crystal  space group  system  theory  average κ$_L$ at 300 K (BTE, r2SCAN) [W/m·K]  minimum principal component of κ$_{ph}$(300 K) from the BTE at the r²SCAN level [W/m·K]  ratio of largest to smallest principal lattice thermal conductivity at 300 K from the phonon Boltzmann equation at the r²SCAN level  r2SCAN Boltzmann-equation mean phonon linewidth relative to frequency at 300 K [%]  fraction of the phonon thermal conductivity carried by interband tunneling at 300 K (r2SCAN BTE) [%]
cubic Cu$_3$TaTe$_4$  P-43m, cubic  temperature: 300  Boltzmann equation in r2SCAN+rVV10  5.06  5.06  1.00  1.03  1.03